DFT results

Co2Cr2Na3O8 (space group Pmmn, orthorhombic) by DFT-r2SCAN → theoretical gap between filled and empty bands at the mesh's k-points, which can be wider than the band gap (0 if under 0.1 eV) 0.00 eV
B2C2NiSm2 (space group Ibam, orthorhombic) by DFT-PBE (remark: 4f levels left out) → theoretical gap between filled and empty bands at the mesh's k-points, which can be wider than the band gap (0 if under 0.1 eV) 0.00 eV
CdCr3Mn4O12 (space group R-3, rhombohedral) by DFT-r2SCAN → theoretical gap between filled and empty bands at the mesh's k-points, which can be wider than the band gap (0 if under 0.1 eV) 0.00 eV
B3CdCrO7 (space group Cmme, orthorhombic) by PBE+U → theoretical gap between filled and empty bands at the mesh's k-points, which can be wider than the band gap (0 if under 0.1 eV) 2.58 eV
CLaMn2 (space group P6222, hexagonal) by DFT-PBE → theoretical gap between filled and empty bands at the mesh's k-points, which can be wider than the band gap (0 if under 0.1 eV) 0.00 eV
CaK2O12V4 (space group P4/mmm, tetragonal) by PBE+U → theoretical gap between filled and empty bands at the mesh's k-points, which can be wider than the band gap (0 if under 0.1 eV) 2.58 eV
B3EuLiS6 (space group Cc, monoclinic) by PBE+U → theoretical gap between filled and empty bands at the mesh's k-points, which can be wider than the band gap (0 if under 0.1 eV) 2.29 eV
Al3Eu5Ga2Sn (space group P-6m2, hexagonal) by PBE+U → theoretical gap between filled and empty bands at the mesh's k-points, which can be wider than the band gap (0 if under 0.1 eV) 0.00 eV